DFT results

the reaction SiHCl3* → SiHCl2* + Cl* on Si-terminated TaSi2(10-12) precovered with 7.9 CH3O per nm², 1.53 nm² cell by rev-vdW-DF2 (remark: the layer has a lower arrangement that the search missed; the surface itself rearranges; counts from the reactant's rearranged layer; the top may be too high, as its layer is in a higher form than the reactant's; the search may have missed a lower arrangement of the layer; may include a further rebuilding of the surface; the barrier may be too low, as DFT didn't follow the whole path) → transition-state Si–Cl bond length for the bond being broken 2.71 Å, transition-state imaginary-mode wavenumber with immobile slab atoms, sign dropped 130 1/cm, net atomic Bader charges summed over the adsorbate in the transition state -0.85 e, ZPVE correction to the forward barrier height -0.07 eV
cuprous oxide (Cu₂O) (space group No. 224), N on the O site (N(O)), N↑ − N↓ equivalent to 1 μB at q = 0 and 0 μB at q = -1 by DD-r²SCAN (remark: such values missed their lab check) → energy released on relaxing charge state 0 from the equilibrium geometry of charge state -1 to its own 0.07 eV, Huang–Rhys factor in charge state 0, starting from the geometry of charge state -1 5.6, effective vibrational energy ħΩ of the charge 0 state along the 0/-1 configuration coordinate 8 meV, energy released on relaxing charge state -1 from the equilibrium geometry of charge state 0 to its own 0.08 eV, Huang–Rhys factor in charge state -1, starting from the geometry of charge state 0 5.8, effective vibrational energy ħΩ of the charge -1 state along the 0/-1 configuration coordinate 8 meV
a Ga vacancy near the interface of SiO2 on the polar faces of Al0.25Ga0.75N, 0.8 Å into the Al0.25Ga0.75N from interface 1, the metal face, (0001), of Al0.25Ga0.75N against SiO2, at a site bonded to 3 N + 1 O by HSE06 hybrid DFT (remark: one site in one model; includes a wider rearrangement of the stack; this method missed its lab check) → (+1/-2) charge transition level above the a-SiO₂ VBM 3.17 eV, thermodynamic transition level (+1/-2), energy below the conduction band minimum of amorphous SiO₂ 4.30 eV
reactant complex of the gas-phase ligand exchange Hf(N(CH3)2)4 + Zn(C2H5)2 → Hf(N(CH3)2)3(C2H5) + Zn(N(CH3)2)(C2H5), spin multiplicity 1 by r²SCAN-D4//ωB97X-D3(BJ) (remark: not checked against measurements) → 298 K enthalpy referenced to the isolated reactants -41.1 kJ/mol
aqueous cleavage of the Si-H bond of SiH₃-H by OH⁻ with N(CH₃)₄⁺, 3 more waters included explicitly, 1 mol dm⁻³ etchant with its components already associated, proceeds associatively by PBE0-D3(BJ)/SMD//B3LYP-D4 (remark: this method missed its lab check) → relative Gibbs energy of the pre-reactive complex (25 °C, separated reactants as zero) 19.5 kJ/mol, ΔG_TS1 relative to the sum of the isolated reactants (Si–O bond making, T = 25 °C) 46.7 kJ/mol, Gibbs free energy at 25 °C of adduct intermediate Int1 referenced to the infinitely separated reactants 35.4 kJ/mol, ΔG of the second intermediate vs. separated reactants (bond broken, new group bound to the center, 25 °C) 31.3 kJ/mol, ΔG of the product complex vs. separated reactants (25 °C) -56.2 kJ/mol
a 6-layer stack of WS2 in AbA BcB CaC AbA CaC AbA stacking, sites lettered from the bottom, anions in capitals by DFT-LDA (remark: not checked against measurements) → interlayer spacing between layers 1 and 2 from the bottom (nearest atomic planes) 2.934 Å, interlayer spacing between layers 2 and 3 from the bottom (nearest atomic planes) 2.940 Å, interlayer spacing between layers 3 and 4 from the bottom (nearest atomic planes) 2.942 Å, interlayer spacing between layers 4 and 5 from the bottom (nearest atomic planes) 2.943 Å, interlayer spacing between layers 5 and 6 from the bottom (nearest atomic planes) 2.936 Å
the aqueous cleavage of the Si-H bond of SiH2(OH)-H by HF2⁻, 3 further explicit waters, etchant at 1 mol/L, associative path by ωB97M-V/C-PCM//B3LYP-D4 (remark: this method missed its lab check; the change with temperature is unreliable) → log10 of the pseudo-first-order Eyring rate constant per bond in s⁻¹ at 80 °C and 1 mol/L etchant 3.8
bare anatase TiO2(101), C atom (bonded to 3 H and C; one of 2 alike) of intact adsorbed acetylacetone (enol), coverage 0.86 per nm² by HSE06 ΔSCF on r²SCAN+rVV10 geometries → BE(C 1s) relative to E_vac of the surface prior to adsorption (single-line experimental calibration) 290.91 eV
(101) surface of α-cristobalite SiO₂ with a single-silanol density of 4.9 nm⁻², etch step (*O)3Si(CH3) + Cl(g) → (*O)3Si(CH2•) + HCl(g) (Cl• taking H), supercell cross-section 1.63 nm² by r²SCAN+rVV10 → zero-point contribution to the activation barrier measured from the adsorbed reactant -0.10 eV
amorphous In-Zn mixed oxide with a molar In-to-Zn ratio of 5:1, In atom (bonded to 5 O; 3.64 Å from the defect) at an O vacancy holding one H (charge +1; as H on metal; the missing O was bonded to 3 In; nearest metals In at 1.9 Å, In at 2.0 Å, In at 2.1 Å, In at 3.6 Å and In at 3.7 Å) by LAK on r²SCAN geometries (remark: such values missed their lab check, which had only other elements; a learned potential made the glass; the sign means little, as η is near 1) → ¹¹⁵In nuclear quadrupole coupling constant (C_Q) 83 MHz
amorphous oxide with a metal composition of In:Ga:Zn = 3:1:1, O atom (bonded to 2 In and 1 Ga; to 1 In and 1 Ga without the defect; 3.54 Å from the defect) at an O vacancy holding two H (charge 0; as two H on metals; the missing O was bonded to 1 In and 2 Ga; nearest metals Ga at 2.0 Å, Ga at 2.2 Å, In at 2.7 Å, In at 3.4 Å and In at 3.6 Å) by r2SCAN meta-GGA (remark: such values missed their lab check; a learned potential made the glass) → ¹⁷O C_Q 5.67 MHz, η (EFG) 0.42
Sn_i in amorphous Si₂N₂O, charge state q = +2, electron chemical potential at midgap, average over the cells' most stable sites by DD-PBE0 on r²SCAN geometries (remark: not checked against measurements; a learned potential made the glass; the guest binds to a flaw of the glass in some cells) → solution energy (atomic Sn reference) -0.40 eV
disilicon dinitride oxide (Si₂N₂O) (space group No. 36), P-B pair (P(Si)–B(Si)), charge +1, spin 1/2, about C1 symmetry, nucleus: N with 3 Si at 1.70 to 1.75 Å, 2.74 Å from the atom with the most spin by PBEsol on HSE06 geometries (remark: not fully relaxed) → isotropic ¹⁴N hfcc 3.58 MHz, nitrogen-14 anisotropic hyperfine parameter (A∥ − a)/2 2.93 MHz, ¹⁴N NQCC -1.75 MHz, atomic spin population (Voronoi partitioning) 0.057 electrons
amorphous Ga-Zn oxide (Ga:Zn = 1:5), O atom (bonded to 1 Ga and 3 Zn; 2.49 Å from the defect) at interstitial H (charge -1; as H on metal; nearest metals Zn at 1.6 Å, Zn at 1.7 Å, Zn at 2.7 Å, Zn at 2.9 Å and Zn at 3.0 Å) by LAK on r²SCAN geometries (remark: such values missed their lab check; a learned potential made the glass; usually not the lowest form at this charge; includes a lasting rearrangement of the glass) → ¹⁷O C_Q -2.79 MHz
gas-phase protolysis SiCl(CH3)3 + CH3C(O)OH → SiCl(CH3)2(OC(CH3)(O)) + CH4 by ωB97M-V//ωB97X-D3(BJ) (remark: this method missed its lab check on activation energies) → 298 K activation enthalpy for the singlet channel measured from the separated-reactant asymptote 142.2 kJ/mol
second intermediate in the aqueous cleavage of the Si-O bond of Si(OH)3-OHf(OH)3 (a cluster model of a silicate of Hf) by H3PO4, 3 further explicit waters, etchant at 1 mol/L, associative path; at this point: adduct by B3LYP-D4/C-PCM → Si–O distance to the leaving group 1.696 Å
3C-SiC (space group F-43m), Al on Si's site next to interstitial H, in its lowest form at each charge by r2SCAN meta-GGA (remark: not checked against measurements) → lowest principal elastic dipole moment at charge 0 (positive sign: defect expands the lattice) 3.8 eV, middle principal value of the elastic dipole tensor Pij at q = 0 (positive = expands the crystal) 9.9 eV, largest principal value of the elastic dipole tensor in charge state 0 (positive for lattice expansion) 12.0 eV
amorphous oxide with a metal composition of In:Ga:Zn = 1:4:1, O atom (neighbours Ga at 1.86 Å (which has 4 O), Ga at 1.91 Å (5 O), In at 2.17 Å (5 O)), pristine structure from quench run 3, 1 eV line broadening, absolute energy scale set by the measured peak of ZnO by r²SCAN with half a core hole (remark: such values missed their lab check; a learned potential made the glass) → O K-edge absorption onset at a cross section of 0.25 Mb 531.99 eV, spectral centroid Ec of the oxygen K-edge absorption in the range 528 to 548 eV 539.18 eV, O K-edge XANES peak energy (peak 1 of 3) 535.2 eV, O K-edge absorption peak energy (2nd of 3 peaks) 540.8 eV, O K-edge absorption peak energy (3rd of 3 peaks) 545.7 eV
diffusion of the substitutional Si–Al-vacancy pair along the Σ3 (112)[11̄0] STGB of CsCl-type IrAl by RPBE (remark: not checked against measurements) → diffusion barrier along [11̄0] 1.84 eV, diffusion barrier along [111̄] 2.47 eV, minimum migration barrier over directions, relative to the bulk value -0.48 eV, migration barrier in the easiest direction minus the bulk's, plus the segregation energy -0.39 eV
pre-reaction complex of the gas-phase protolysis WO₂Cl₂ + CH₃SH → WO₂(CH₃S)Cl + HCl, spin multiplicity 1 by r²SCAN-D4//ωB97X-D3(BJ) (remark: not checked against measurements) → 298 K enthalpy referenced to the isolated reactants -44.9 kJ/mol
antimony at the coincidence-lattice interface between the (001) faces of Mo and TiN, area per solute 0.79 nm², supercell with 8:9 surface cells, rotation angle 45°, in-plane strains in TiN of -0.7% and -0.7% by GGA-PBEsol (remark: the same calculation in r2SCAN missed its lab check; an idealized interface, with no sites tried inside the TiN) → Rice-Wang embrittlement energy per solute atom, signed negative for embrittlers and positive for cohesion enhancers, solute ending up on the Mo fracture surface -2.12 eV
m-HfO₂(1̄11) chlorinated to 9.2 Cl per nm², reaction Hf* + 4 Cl* + 4 iPrOH(g) → Hf vacancy + Hf(OiPr)4(g) + 4 HCl(g) at a top Hf atom (originally bonded to 4 O and 3 Cl), 1.31 nm^2 surface supercell by HSE06-D3(BJ)//r²SCAN+rVV10 (remark: r2SCAN+rVV10 missed its lab check on which materials etch; includes the strain of a crowded layer; may include a rearrangement of the surface) → overall reaction energy per atom removed 2.92 eV
low-density amorphous InGaZnO₄ (5.24 g/cm³), O atom (neighbours Ga at 1.83 Å (which has 4 O), Zn at 1.92 Å (3 O), Zn at 2.04 Å (4 O)), pristine structure from quench run 6, 1 eV line broadening, absolute energy scale set by the measured peak of ZnO by r²SCAN with half a core hole (remark: such values missed their lab check; a learned potential made the glass) → O K-edge absorption onset at a cross section of 0.25 Mb 532.08 eV, spectral centroid Ec of the oxygen K-edge absorption in the range 528 to 548 eV 539.02 eV, O K-edge XANES peak energy (peak 1 of 2) 534.5 eV, O K-edge absorption peak energy (2nd of 2 peaks) 542.0 eV
amorphous oxide with a metal composition of In:Ga:Zn = 2:1:3, O atom (bonded to 1 Ga and 3 Zn; 3.26 Å from the defect) at interstitial H (charge +1; as a hydroxyl; nearest metals In at 2.7 Å, In at 2.8 Å, Zn at 2.8 Å, Zn at 2.8 Å and Ga at 3.1 Å) by HSE06 on r²SCAN geometries (remark: such values missed their lab check; a learned potential made the glass; includes a lasting rearrangement of the glass) → ¹⁷O C_Q -1.09 MHz